## FeNi₃ in Imm2
r2SCAN results
nearest neighbours (Fe–Ni): 2.48 Å
nearest neighbours (Ni–Ni): 2.48 Å

## Ca₃AgC in P1̄
r2SCAN results
nearest neighbours (C–C): 1.29 Å
nearest neighbours (Ca–C): 2.46 Å
nearest neighbours (Ca–Ag): 3.03 Å

## CsSrYCl₆ in P312
r2SCAN+rVV10 results
nearest neighbours (Y–Cl): 2.65 Å
nearest neighbours (Sr–Cl): 2.88 Å
nearest neighbours (Cs–Cl): 3.43 Å

## La₈Sn₂Ge in C2/m
r2SCAN results
nearest neighbours (La–Ge): 3.04 Å
nearest neighbours (La–Sn): 3.35 Å

## AgPbPuCl₆ in P4₂nm
r2SCAN+rVV10 results
nearest neighbours (Pu–Cl): 2.71 Å
nearest neighbours (Ag–Cl): 2.73 Å
nearest neighbours (Pb–Cl): 2.85 Å

## Cs₂Co₃F₈ in C2/m
r2SCAN+U results
nearest neighbours (Co–F): 2.01 Å
nearest neighbours (Cs–F): 2.82 Å

## K2TbTmTe4 in P2/m
r2SCAN+rVV10 results
nearest neighbours (Tm–Te): 3.06 Å
nearest neighbours (Tb–Te): 3.09 Å
nearest neighbours (K–Te): 3.46 Å

## Ca2Ir2Al in C2/c
r2SCAN results
nearest neighbours (Ir–Al): 2.49 Å
nearest neighbours (Ca–Ir): 2.98 Å

## La2Cu2O5 in Ima2
r2SCAN results
nearest neighbours (Cu–O): 1.87 Å
nearest neighbours (La–O): 2.36 Å

## Tl₂PmP₂S₇ in C2/m
r2SCAN+rVV10 results
nearest neighbours (P–S): 2.00 Å
nearest neighbours (Pm–S): 2.84 Å
nearest neighbours (Tl–S): 3.16 Å

## YPdAuIn in F4̄3m
r2SCAN results
nearest neighbours (Au–In): 2.97 Å
nearest neighbours (Pd–In): 2.97 Å
nearest neighbours (Y–Pd): 2.97 Å

## Sr₃La₂PuTe₆ in C2/m
r2SCAN+rVV10 results
nearest neighbours (Pu–Te): 3.22 Å
nearest neighbours (La–Te): 3.25 Å
nearest neighbours (Sr–Te): 3.28 Å

## Na₂Pb₃Te₄ in C2/m
r2SCAN+rVV10 results
nearest neighbours (Pb–Te): 3.00 Å
nearest neighbours (Na–Te): 3.03 Å

## KTiS₂ in R3̄m
r2SCAN results
nearest neighbours (Ti–S): 2.52 Å
nearest neighbours (K–S): 3.09 Å

## LuAg4 in I4/m
r2SCAN results
nearest neighbours (Ag–Ag): 2.93 Å
nearest neighbours (Lu–Ag): 2.98 Å

## La₆YGa₂ in C2/m
r2SCAN results
nearest neighbours (Y–Ga): 3.05 Å
nearest neighbours (La–Ga): 3.21 Å
nearest neighbours (La–La): 3.35 Å